Calculated properties

HfSiO4 in I41/amd, interstitial Au | G0W0 from r2SCAN + r2SCAN relaxation energies (remark: a lower state may be missing; spin-orbit coupling matters here, and is left out; less sure for a partly filled d or f shell; the carriers may be the host's own; an unsure finite-size correction; the host's gap may be too narrow; not converged with the cell's size; not checked against measurements) | triple donor level (+3/+2) above Ev: 1.22 eV
substrate-free 1L 1T-PtSe2 containing an intralayer Cu interstitial | rev-vdW-DF2 (remark: the same atoms are lower as another defect; such values missed their lab check) | donor level (+1/0) above Ev: 0.11 eV | donor level (+1/0) below Ec: 1.20 eV | absolute (+1/0) transition level (vacuum level = 0): -5.75 eV | acceptor level (0/-1) above Ev: 0.88 eV | acceptor level (0/-1) below Ec: 0.43 eV | absolute (0/-1) transition level (vacuum level = 0): -4.99 eV
ordered Mg0.5Zn0.5Se in P-4m2, point defect H_{i}, ordered alloy | r2SCAN+rVV10 with HSE06 band edges (remark: a lower state may be missing; the host's gap may be too narrow) | transition level (+1/-1) above Ev: 1.76 eV | transition level (+1/-1) below Ec: 1.18 eV
Ga interstitial in a-La2O3, average of the lowest-energy sites of the cells | PBEsol on r2SCAN geometries (remark: not checked against measurements; a learned potential made the glass; charge or spin leaves the guest in some cells; this method may prefer other sites; a charge between them is left out, as it didn't stay on the guest) | transition level (+3/+1) above Ev: 2.31 eV
1T-hafnium(IV) sulfide in P-3m1, point defect Li_{Hf} | DD-RSH-CAM (remark: a charge may not be stable) | double donor level (+2/+1) above Ev: 0.29 eV | double donor level (+2/+1) below Ec: 1.77 eV
cubic scandium(III) oxide, point defect Ni_{i} | DD-RSH-CAM (remark: a lower state may be missing; less sure for a partly filled d or f shell; a charge may not be stable; the host's gap may be too wide; this method missed its lab check) | triple donor level (+3/+2) above Ev: 0.39 eV | triple donor level (+3/+2) below Ec: 6.89 eV
4H-carborundum in P6_3mc, S_{C}–O_{C} complex, charge-state-specific ground-state geometry | DD-r2SCAN (remark: its two charges lie on unlike sites or axes; not checked against measurements) | double donor level (+2/+1) above Ev: 2.81 eV | rate of change with pressure of ET − EV for the (+2/+1) level: 7 meV/GPa | d[EC − ε(+2/+1)]/dP: -4 meV/GPa
beta-trisilicon tetranitride in P6_3/m, Ti_{Si}–C_{Si} complex, M_tot = 1 μ_B at q = +1, M_tot = 0 μ_B at q = 0, metastable state at q = +1 | hybrid DFT (HSE06) | donor level (+1/0) above Ev: 0.09 eV | donor level (+1/0) below Ec: 5.67 eV
rhombohedral BaTiO3 in R3m, Fe on Ti's site | hybrid DFT (HSE06) (remark: not converged with the cell's size; less sure for a partly filled d or f shell; a charge may not be stable; the host's gap is unsure; this method missed its lab check) | triple donor level (+3/+2) above Ev: 0.47 eV | triple donor level (+3/+2) below Ec: 3.69 eV
rutile (titanium(IV) oxide), point defect Re_{Ti}, M_tot = 3 μ_B at q = 0, M_tot = 4 μ_B at q = -1 | DD-r2SCAN (remark: the spin is unsure; depends on the cell's size) | acceptor level (0/-1) above Ev: 3.15 eV | acceptor level (0/-1) below Ec: 0.33 eV
ordered Hf0.5Zr0.5O2 in Pc, W_{Hf}–Al_{Hf} complex, ordered alloy, ground-state structure in each charge state | DFT (r2SCAN) (remark: not checked against measurements) | acceptor level (0/-1) above Ev: 3.17 eV | rate of change with pressure of ET − EV for the (0/-1) level: 11 meV/GPa | d[EC − ε(0/-1)]/dP: 2 meV/GPa
zinc-blende gallium monoarsenide, V_{Ga}–C_{As} complex, M_tot = 1 μ_B at q = -1, M_tot = 2 μ_B at q = -2, metastable state at q = -1 | hybrid DFT (HSE06) (remark: may be a broken-symmetry spin state; the pair isn't bound at some charges) | double acceptor level (-1/-2) above Ev: 0.35 eV | double acceptor level (-1/-2) below Ec: 1.00 eV
monoclinic HfO2 in P21/c, Nb on Hf's site next to Si on Hf's site, net spin 1 μB at charge +2 and 0 μB at charge +1 | hybrid DFT (HSE06) (remark: the same atoms are lower as another defect; the host itself traps this carrier about as well) | double donor level (+2/+1) above Ev: 0.48 eV | double donor level (+2/+1) below Ec: 5.24 eV
α-quartz silicon(IV) oxide in P3_221, H_{i}–P_{Si} complex, M_tot = 1 μ_B at q = +1, M_tot = 0 μ_B at q = 0, metastable state at q = +1 | HISS (remark: one charge is never the lowest (negative U); this method missed its lab check) | donor level (+1/0) above Ev: 3.30 eV | donor level (+1/0) below Ec: 5.67 eV
InAlP2 in P-4m2, Te on P's site | DD-RSH-CAM + a hydrogenic model with r2SCAN's band mass (remark: this method missed its lab check) | donor level (+1/0) above Ev: 2.33 eV | donor level (+1/0) below Ec: 0.05 eV
cubic Y2O3 in Ia-3, Ti on Y's site, on the Y site with 6 O neighbours at a mean 2.28 Å, net spin 1 μB at charge 0 and 2 μB at charge -1 | DD-r2SCAN | acceptor level (0/-1) above Ev: 5.86 eV | acceptor level (0/-1) below Ec: 0.95 eV
hexagonal lanthanum(III) oxide, point defect Ge_{La}, M_tot = 1 μ_B at q = -2, M_tot = 0 μ_B at q = -3 | DFT (r2SCAN) (remark: one charge is never the lowest (negative U); it has rearranged away from the named sites; this method missed its lab check) | triple acceptor level (-2/-3) above Ev: 3.47 eV | triple acceptor level (-2/-3) below Ec: 0.76 eV
cubic boron nitride, point defect Ni_{B}, M_tot = 3 μ_B at q = 0, M_tot = 2 μ_B at q = -1 | DD-r2SCAN | acceptor level (0/-1) above Ev: 3.00 eV | acceptor level (0/-1) below Ec: 3.68 eV
C in Fd-3m, Sn on C's site next to a vacancy of C, net spin 1 μB at charge +1 and 2 μB at charge 0 | DD-r2SCAN | donor level (+1/0) above Ev: 0.71 eV | donor level (+1/0) below Ec: 4.87 eV
alpha-aluminium oxide in R-3c, point defect Sc_{Al}, M_tot = 0 μ_B at q = 0, M_tot = 1 μ_B at q = -1 | DFT (r2SCAN) (remark: this method missed its lab check) | acceptor level (0/-1) above Ev: 6.87 eV | acceptor level (0/-1) below Ec: 0.28 eV
Co interstitial in a-Zn2SiO4, average of the lowest-energy sites of the cells | HSE06 on r2SCAN geometries (remark: not checked against measurements; a learned potential made the glass) | triple donor level (+3/+2) above Ev: 0.45 eV
elemental silicon-I, N_{Si}–Au_{Si} complex, charge-state-specific ground-state geometry | DD-r2SCAN (remark: the spin is unsure) | donor level (+1/0) above Ev: 0.17 eV | rate of change with pressure of ET − EV for the (+1/0) level: 2 meV/GPa | d[EC − ε(+1/0)]/dP: -19 meV/GPa
indium gallium zinc oxide in P2/m, V_{Ga}–Zn_{Ga} complex, ordered-cation model, N↑ − N↓ equivalent to 4 μB at q = +2 and 3 μB at q = +1 | hybrid DFT (HSE06) (remark: the same atoms are lower as another defect) | double donor level (+2/+1) above Ev: 0.16 eV | double donor level (+2/+1) below Ec: 2.86 eV
B-tantalum(V) oxide, point defect Be_{Ta} | r2SCAN with HSE06 band edges (remark: the carriers may be the host's own; a charge may not be stable; the host's gap is unsure; the carriers probably lie mostly on the host's atoms) | triple donor level (+3/+2) above Ev: 0.51 eV
Rh interstitial in a-AlN, average of the lowest-energy sites of the cells | PBEsol on r2SCAN geometries (remark: not checked against measurements; a learned potential made the glass) | donor level (+1/0) above Ev: 0.96 eV | acceptor level (0/-1) above Ev: 1.07 eV
ordered Ga0.25Al0.75P in P-43m, point defect Pd_{i}, ordered alloy | DD-RSH-CAM (remark: a lower state may be missing; less sure for a partly filled d or f shell; this method missed its lab check) | donor level (+1/0) above Ev: 0.26 eV | donor level (+1/0) below Ec: 2.20 eV
monoclinic zirconium oxide in P2_1/c, point defect Mn_{Zr}, M_tot = 3 μ_B at q = 0, M_tot = 4 μ_B at q = -1 | HISS (remark: this method missed its lab check) | acceptor level (0/-1) above Ev: 2.04 eV | acceptor level (0/-1) below Ec: 4.09 eV
luzonite Ga0.75Al0.25As, point defect Ti_{i}, ordered alloy | hybrid DFT (HSE06) (remark: a lower state may be missing; less sure for a partly filled d or f shell; this method missed its lab check) | double donor level (+2/+1) above Ev: 0.63 eV | double donor level (+2/+1) below Ec: 1.05 eV
rhombohedral LaAlO3 in R-3c, Re on Al's site | G0W0 from r2SCAN + r2SCAN relaxation energies (remark: spin-orbit coupling matters here, and is left out; less sure for a partly filled d or f shell; r2SCAN misplaces the host's 4f levels; the host's gap may be too narrow; not converged with the cell's size; not checked against measurements) | transition level (+4/+3) above Ev: 1.45 eV | double acceptor level (-1/-2) above Ev: 5.25 eV
alpha-bismuth triselenide, point defect K_{i} | r2SCAN+rVV10 with HSE06 band edges + a hydrogenic model with r2SCAN's band mass (remark: a lower state may be missing; spin-orbit coupling matters here, and is left out; this method missed its lab check) | donor level (+1/0) above Ev: 0.81 eV | donor level (+1/0) below Ec: 0.00 eV
an extra Co atom in amorphous Zr2Al2O7, mean over cells' lowest sites | DFT (r2SCAN) (remark: not checked against measurements; a learned potential made the glass; charge or spin leaves the guest in some cells) | donor level (+1/0) above Ev: 3.54 eV | acceptor level (0/-1) above Ev: 3.57 eV
La interstitial in a-MgSiO3, average of the lowest-energy sites of the cells | r2SCAN+rVV10 on r2SCAN geometries (remark: not checked against measurements; a learned potential made the glass; a charge between them is left out, as it didn't stay on the guest) | transition level (+3/+1) above Ev: 3.40 eV